{"formula": "amorphous SiBCN with 8% H (modelled as Si28B24N54C8H10)", "case": "reaction Si-C + H2 → Si-H + H-C of one molecule with one Si-C bond, at one 1.9 Å bond picked as typical, with the attacked Si bonded to 2 N and 2 C, and the leaving C to 2 B and 2 Si at angles of 95°, 115° and 130° to the bond", "xc": "r2SCAN+rVV10", "remark": "the glass is a bond-switching model; this glass's gap and easiest reactions may be those of defects", "zero-point energy correction to the pre-reaction complex energy (relative to the free gas and the empty glass) [eV]": 0.26, "ZPE-corrected minus uncorrected reaction energy (both measured from the free gas and the empty glass) [eV]": 0.31}
{"formula": "methylated silica glass (SiCOH) with three Si atoms for every two methyl groups (simulation cell Si₂₇C₁₈O₄₅H₅₄)", "case": "reaction Si-CH3 + H2 → Si-H + CH4 of one molecule with one Si-CH3 bond, one site picked for a low-lying TS, d(Si–C) = 1.83 Å, attacked Si bound to 3 O + 1 C, leaving C to 3 H + 1 Si, ∠Si–C–X = 110°, 111°, 113°", "xc": "r2SCAN+rVV10", "remark": "the glass is a bond-switching model", "zero-point energy correction to the pre-reaction complex energy (relative to the free gas and the empty glass) [eV]": 0.06, "ZPVE correction to the reaction energy (free molecule and guest-free glass as reactants, by-product released to the gas phase) [eV]": 0.18}
{"formula": "amorphous Si2N2O", "case": "reaction Si-N + NH3 → Si-NH2 + H-N of one molecule with one Si-N bond, at one 1.87 Å bond picked for a low product, with the attacked Si bonded to 1 O and 3 N, and the leaving N to 3 Si at angles of 89° and 153° to the bond", "xc": "r2SCAN+rVV10", "remark": "a learned potential made the glass", "zero-point energy correction to the pre-reaction complex energy (relative to the free gas and the empty glass) [eV]": 0.16, "ZPE-corrected minus uncorrected reaction energy (both measured from the free gas and the empty glass) [eV]": 0.13}
{"formula": "phosphosilicate glass with one P to eight Si (modelled as Si32P4O74)", "case": "reaction P-O + NH3 → P-NH2 + H-O of one molecule with one P-O bond, at one 1.58 Å bond picked for a low transition state, with the attacked P bonded to 4 O, and the leaving O to 2 P at an angle of 132° to the bond", "xc": "r2SCAN+rVV10", "remark": "the glass is a bond-switching model; other bonds change too", "zero-point energy correction to the pre-reaction complex energy (relative to the free gas and the empty glass) [eV]": 0.18}
{"formula": "borophosphosilicate glass with three B and two P to 14 Si (modelled as Si28B6P4O75)", "case": "reaction Si-O + HF → Si-F + H-O of one molecule with one Si-O bond, at one 1.61 Å bond picked as typical, with the attacked Si bonded to 4 O, and the leaving O to 2 Si at an angle of 137° to the bond", "xc": "r2SCAN+rVV10", "remark": "the glass is a bond-switching model", "zero-point energy correction to the pre-reaction complex energy (relative to the free gas and the empty glass) [eV]": 0.07, "ZPE-corrected minus uncorrected reaction energy (both measured from the free gas and the empty glass) [eV]": 0.09}
{"formula": "OSG network (SiCOH) of composition Si₃₂C₁₆O₄₈H₃₂ whose bridging units are 25% CH₂", "case": "reaction Si-C + NH3 → Si-NH2 + H-C of one molecule with one Si-C bond, attack on Si bonded to 2 O and 2 C, cleaving one typical 1.87 Å bond to C that carries 2 H and 2 Si, at 109°, 110° and 111° to that bond", "xc": "r2SCAN+rVV10", "remark": "the glass is a bond-switching model", "zero-point energy correction to the pre-reaction complex energy (relative to the free gas and the empty glass) [eV]": 0.03, "ZPE of the transition state minus that of the free gas and the empty glass [eV]": -0.05, "ZPE-corrected minus uncorrected reaction energy (both measured from the free gas and the empty glass) [eV]": 0.09}
{"formula": "amorphous SiCN:H with a hydrogen content of 39 at.% (simulation cell Si₃₆N₂₂C₂₈H₅₄)", "case": "reaction Si-H + CH3OH → Si-OCH3 + H2 of one molecule with one Si-H bond, at one Si–H bond of length 1.49 Å chosen for a low saddle-point energy, with nearest neighbours 1 H, 2 N and 1 C for the attacked atom and 1 Si for the leaving atom", "xc": "r2SCAN+rVV10", "remark": "the glass is a bond-switching model", "zero-point energy correction to the pre-reaction complex energy (relative to the free gas and the empty glass) [eV]": 0.02, "ZPVE correction to the reaction energy (free molecule and guest-free glass as reactants, by-product released to the gas phase) [eV]": -0.19}
{"formula": "hydrogenated amorphous silicon nitride (SiN:H) with 20% H (modelled as Si44N62H26)", "case": "reaction Si-H + HBr → Si-Br + H2 of one molecule with one Si-H bond, at one 1.47 Å bond picked as typical, with the attacked Si bonded to 1 H and 3 N, and the leaving H to 1 Si", "xc": "r2SCAN+rVV10", "remark": "the glass is a bond-switching model", "zero-point energy correction to the pre-reaction complex energy (relative to the free gas and the empty glass) [eV]": 0.06, "ZPVE correction to the reaction energy (free molecule and guest-free glass as reactants, by-product released to the gas phase) [eV]": -0.11}
{"formula": "amorphous SiO2 with one OH group to six Si (modelled as Si36O75H6)", "case": "reaction Si-OH + H2O → Si-OH + H2O of one molecule with one Si-OH bond, at one 1.62 Å bond picked as typical, with the attacked Si bonded to 4 O, and the leaving O to 1 H and 1 Si at an angle of 118° to the bond", "xc": "r2SCAN+rVV10", "remark": "the glass is a bond-switching model", "zero-point energy correction to the pre-reaction complex energy (relative to the free gas and the empty glass) [eV]": 0.13}
{"formula": "Si₅₂N₅₆H₁₆ model of Si-rich a-SiN:H with 13% hydrogen content", "case": "reaction Si-N + H2O → Si-OH + H-N of one molecule with one Si-N bond, at one 1.81 Å bond picked for a low product, with the attacked Si bonded to 1 H, 2 N and 1 Si, and the leaving N to 3 Si at angles of 107° and 133° to the bond", "xc": "r2SCAN+rVV10", "remark": "the glass is a bond-switching model; includes a lasting rearrangement of the glass", "zero-point energy correction to the pre-reaction complex energy (relative to the free gas and the empty glass) [eV]": 0.06, "ZPE of the transition state minus that of the free gas and the empty glass [eV]": -0.01, "ZPE-corrected minus uncorrected reaction energy (both measured from the free gas and the empty glass) [eV]": 0.10}
{"formula": "a-SiC:H (42 at.% H, Si₄₀C₄₄H₆₀)", "case": "reaction Si-C + NH3 → Si-NH2 + H-C of one molecule with one Si-C bond, attack at Si in 4-fold C coordination, breaking a typical 1.88 Å bond to C, which has 2 H and 2 Si nearest neighbors and bond angles of 107°, 108° and 111° with that bond", "xc": "r2SCAN+rVV10", "remark": "the glass is a bond-switching model", "zero-point energy correction to the pre-reaction complex energy (relative to the free gas and the empty glass) [eV]": 0.05, "ZPE of the transition state minus that of the free gas and the empty glass [eV]": 0.08, "ZPE-corrected minus uncorrected reaction energy (both measured from the free gas and the empty glass) [eV]": 0.14}